Computed values

When Pb2CdI6 (#162) is calculated with r²SCAN+rVV10, the bulk modulus is 15 GPa.
We ran DFT (r2SCAN) on Bi15Sc16TaS48 (#146) and found that its shear modulus is 27 GPa and its Young's modulus is 71 GPa.
When Ge2Se3 (#14) is calculated with r²SCAN+rVV10, the formation energy is -0.2 eV per atom.
We ran hybrid DFT (HSE06) on V3W2O12 (#60) and found that its calculated least direct gap is 0.17 eV.
We ran DFT (r2SCAN) on the (20-23) surface plane of Ni4Si5 (#194) (nonmagnetic calculation) and found that its surface energy is 1.6 J/m².
We ran DFT (r2SCAN) on the (10-12) surface of Ti3PtC2 (P63/mmc) and found that its work function is 3.6 eV.
When SrCd2 (#191) is calculated with r²SCAN+rVV10, the density is 5.99 g/cm³, the cohesive energy is 1.88 eV/atom and the states at Fermi level is 0.688 per eV per atom.
When WSi (#198) is calculated with hybrid DFT (HSE06), the calculated band gap is 0.0 eV.
When MgCdZn2Te4 (#121) is calculated with r²SCAN+rVV10, the volume is 31 Å³ per atom.
When TeSe (#1) is calculated with DFT (r2SCAN), the shear modulus is 9 GPa and the Young's modulus is 23 GPa.
We ran r²SCAN+rVV10 on Y10Tl3Sb3 (P-62m) (remark: the magnetic order is undecided) and found that its largest atomic moment is 0.12 μB, its magnetisation is 0.04 T, its size of the spin polarisation at Fermi level is 11 % and its lead of parallel spins over the best other order is 0.0 meV per magnetic atom.
When the (001) surface of Ta3W2 (I4/mmm) is calculated with DFT (PBEsol), the work function is 4.1 eV.
When Cs2AgTaSe4 (#70) is calculated with DFT (r2SCAN), the formation energy is -1.2 eV per atom.
We ran DFT (r2SCAN) on interstitial H in LaPtGa2 (Cmcm) and found that its binding energy of one added H atom is 0.50 eV, its volume that one added H atom takes up is 0.4 Å³ and its change of the cell's net moment with one H atom added is 0.00 μB.
We ran DFT (r2SCAN) on Ba2Pt4As2P (#119) and found that its volume is 21 Å³ per atom.
When YSc(BO3)2 (#148) (ion: H, by: interstitial, directions: 3) is calculated with a search for hops corrected in HSE06 (with a learned potential, which alone relaxed some or all structures), the migration barrier for interstitial H in all three directions, by HSE06 is 1.05 eV.